lone silver adatom on monolayer MoSe2 by HSE06+D3(BJ)//r2SCAN+rVV10 (remark: the same calculation in r2SCAN+rVV10 missed its lab check on metal adatoms) -> adsorption energy relative to the free atom (negative = bound) -0.871 eV
a single Zn adatom on monolayer MoTe2 by r2SCAN+rVV10 (remark: this method missed its lab check on metal adatoms) -> adsorption energy relative to the free atom (negative = bound) -0.210 eV
single C atom adsorbed on clean WC(0001) with W as the outermost layer by RPBE (remark: not checked against measurements) -> adsorption energy relative to the free atom (negative = bound) -6.846 eV
single Si adatom on Si(100)-(2×1), with one Cl on each dimer atom by rev-vdW-DF2 (remark: not checked against measurements; the adatom is metastable, as it's lower once it enters or rearranges the surface) -> adsorption energy relative to the free atom (negative = bound) -2.144 eV
a single Cl adatom on bare NiAl(110) by r2SCAN+rVV10 (remark: not checked against measurements) -> adsorption energy relative to the free atom (negative = bound) -3.403 eV
single Ti adatom on 1L h-BN by HSE06+D3(BJ)//r2SCAN+rVV10 (remark: the same calculation in r2SCAN+rVV10 missed its lab check on metal adatoms) -> adsorption energy relative to the free atom (negative = bound) -0.669 eV
a single Mg adatom on bare TiN(100) by RPBE (remark: the same calculation in r2SCAN+rVV10 missed its lab check on metal adatoms; the program warned about an electronic state) -> adsorption energy relative to the free atom (negative = bound) -0.242 eV
a single Re adatom on monolayer 1T-SnS2 by r2SCAN+rVV10 (remark: this method missed its lab check on metal adatoms; a lower site may have been missed; the adatom is metastable, as it's lower once it enters or rearranges the surface; may depend on the cell and k-mesh) -> adsorption energy relative to the free atom (negative = bound) -4.732 eV
a single Al adatom on bare rutile TiO2(110) by r2SCAN+rVV10 (remark: this method missed its lab check on metal adatoms; the adatom is metastable, as it's lower once it enters or rearranges the surface; may depend on the cell and k-mesh; depends on the slab's thickness) -> adsorption energy relative to the free atom (negative = bound) -4.056 eV
isolated nickel adatom on the (111) surface of platinum subjected to 1.5% tensile biaxial strain by r2SCAN+rVV10 (remark: this method missed its lab check on metal adatoms; the slab's magnetism may be an artefact) -> adsorption energy relative to the free atom (negative = bound) -4.182 eV
Sb monomer on Mg(0001) by RPBE (remark: not checked against measurements) -> adsorption energy relative to the free atom (negative = bound) -2.701 eV
a single Mn adatom on W(110) under 3% of biaxial compression by DFT-PBEsol (remark: the same calculation in r2SCAN+rVV10 missed its lab check on metal adatoms) -> adsorption energy relative to the free atom (negative = bound) -3.884 eV
Ga monomer on Cu(110) by RPBE (remark: the same calculation in r2SCAN+rVV10 missed its lab check on metal adatoms) -> adsorption energy relative to the free atom (negative = bound) -2.763 eV
a single Ga adatom on Ru(10-10) by RPBE (remark: the same calculation in r2SCAN+rVV10 missed its lab check on metal adatoms; the program warned about an electronic state; the slab's magnetism may be an artefact) -> adsorption energy relative to the free atom (negative = bound) -3.525 eV
a single B adatom on Ni(100) by r2SCAN+rVV10 (remark: not checked against measurements) -> adsorption energy relative to the free atom (negative = bound) -7.003 eV
single Cl atom adsorbed on monolayer 1T-HfS2 by HSE06+D3(BJ)//r2SCAN+rVV10 (remark: not checked against measurements) -> adsorption energy relative to the free atom (negative = bound) -0.711 eV